DFT (LDA) predicts that YBiMo2N6 (#15) (remark: doubtful: it includes the strain energy of another functional's geometry) has a mixing energy relative to YMoN3 and BiMoN3 in the C2/c structure of -19.65 meV per atom.